Calculated properties

With DFT (r2SCAN), we obtain for FeSnU in P$\bar{6}$2m (remark: doubtful) a density of electronic states g(E) within roughly 0.2 eV on either side of the Fermi level of 1.186 states/eV per atom, a spin polarisation in the vicinity of the Fermi level of 79.64 % and a largest atomic spin magnetic moment of 2.727 Bohr magnetons.
Calculations on Ga$_{3}$Pt$_{4}$Y$_{2}$Zn in P$\bar{4}$m2 (-3.6% uniaxial deformation along [110], cell otherwise fixed) with mBEEF yield a density of electronic states g(E) within roughly 0.2 eV on either side of the Fermi level of 0.387 states/eV per atom, a strain energy per atom of 14.93 meV per atom and a uniaxial stress σ (positive in tension) of -7.832 GPa.
Calculations on Si2C3 in Imm2 (at 1 GPa) with rev-vdW-DF2 yield a density of electronic states g(E) within roughly 0.2 eV on either side of the Fermi level of 0.155 states/eV per atom.
Calculations on SSc$_{6}$SeTe in Cm with DFT (r2SCAN) (remark: doubtful: the average over energy may be far from the value at the Fermi level itself, and can even change the other way) yield a density of electronic states g(E) within roughly 0.2 eV on either side of the Fermi level of 0.739 states/eV per atom.